Calculated properties

| crystal | symmetry | method | remark | result |
|---|---|---|---|---|
| Ba3Ag2Au4 | C2/m | r²SCAN | - | zz component of the Ag electric-field-gradient tensor in its principal axis system 10.9 ×10²¹ V/m²; EFG asymmetry parameter η at the Ag site 0.01 |
| MnNBr3 | C2/m | r2SCAN+U+rVV10 | - | volume per atom 32.0 Å^3/atom |
| terbium digermanate | P4_12_12 | HSE06 | 4f levels left out | calculated lowest direct bandgap 5.75 eV |
| γ-Ni31Si12 | - | r²SCAN | metallic, and in good metals electrons carry most of the heat | ratio of bulk to shear moduli (K/G) 2.95; speed of longitudinal sound waves 6.44 km/s; vt 3.11 km/s; mean sound speed 3.50 km/s; Debye temp. 473 K; κL,min 1.5 W/m-K |
| K3Ce2YS6 | C2/m | r2SCAN+rVV10 | - | magnetic polarization J 0.072 T |
| ordered ZnTe0.2Se0.8 | R3m | r²SCAN | - | C11 106 GPa; C12 41.4 GPa; C13 35.1 GPa; C33 115 GPa; C44 25.0 GPa; C14 -10.0 GPa |
| Ti4V3 | P2_1/m | r²SCAN | - | N(EF) 0.87 per eV per atom |
| Ni3Pd2 | R-3m | HSE06 | - | calculated electronic band gap 0.00 eV |